formula, symmetry, system, theory, remark, result
vapor-phase oxidative addition (OA) step Rh(CH₂CHCH₂)(CO)₂ + HI → RhH(CH₂CHCH₂)I(CO)₂, -, -, ωB97M-V//ωB97X-D3(BJ), -, Eckart tunneling coefficient of the highest-lying transition state at 100 °C 1; Eckart tunneling coefficient of the highest-lying transition state at 200 °C 1; Eckart tunneling coefficient of the highest-lying transition state at 300 °C 1; Eckart tunneling coefficient of the highest-lying transition state at 400 °C 1
gaseous Si(CF3)F2⁺, -, "singlet, cation of: difluoro(trifluoromethyl)silicon", ωB97X-D3(BJ), -, E_ZPE 0.567 eV; lowest vibrational frequency in the harmonic approximation 32 cm-1; highest harmonic frequency 1279 cm-1
the gas-phase reaction Ni(EtCp)2 + H2O → Ni(EtCp)(OH) + EtCpH, -, -, transition-state theory on PBE0-D3(BJ), not checked against measurements; the saddle lies below the separated products; the barrier from the reactants' complex may be much higher, log10 of the effective first-order rate constant in s⁻¹ for 100 Pa of coreactant at 200 °C -7.5; log10 of the effective first-order rate constant in s⁻¹ for 100 Pa of coreactant at 300 °C -5.8; log10 of the effective first-order rate constant in s⁻¹ for 100 Pa of coreactant at 400 °C -4.6
W(110) with Sb in a quarter of its top layer, -, -, GGA-PBEsol, the added element's arrangement is assumed, E_vac − EF 4.4 eV
gaseous AlMe2(NSi2H6)⁺, -, "doublet, cation of: (disilylamido)dimethylaluminium", ωB97X-D3(BJ), -, Al Hirshfeld charge 0.67 e; sum of Hirshfeld atomic charges within each CH3 ligand -0.07 e; Hirshfeld charge on the disilylamido ligand 0.48 e; Hirshfeld spin density on Al 0.03; sum of Hirshfeld atomic spin populations within each CH3 ligand 0.03; Hirshfeld spin population on the disilylamido ligand 0.91
amorphous indium gallium zinc oxide with an atomic ratio of In:Ga:Zn = 1:4:1, -, "Ga atom (bonded to 5 O; 2.42 Å from the defect) at interstitial H (charge +1; as a hydroxyl; nearest metals Ga at 2.4 Å, Ga at 2.6 Å, In at 2.6 Å, Ga at 2.8 Å and Ga at 2.9 Å)", LAK on r²SCAN geometries, such values missed their lab check; a learned potential made the glass; includes a lasting rearrangement of the glass, C_Q(⁷¹Ga) 16.2 MHz
LuNiSi2, Cmcm, "r2SCAN structure, axes a < c < b", r²SCAN, -, mean Fermi velocity vF 7.09 ×10⁵ m/s
OH-terminated bixbyite Y₂O₃(111) with a bridging OH density of 3.1 nm⁻², -, "surface Y atom (bonded to 5 O, and to O of the adsorbate; 1.3 Å below the adsorbate-free surface's top heavy atom; one of 2 alike) beside the adsorbed product of the step O-H* + MoO2Cl2 → O-MoO2Cl* + HCl, surface coverage 0.52 nm⁻²", r²SCAN+rVV10, the product may have lower forms, distance from Y to its nearest bonded O neighbour 2.17 Å; longest Y–O bond length 2.35 Å; yttrium–oxygen bond distance to the adsorbate 2.42 Å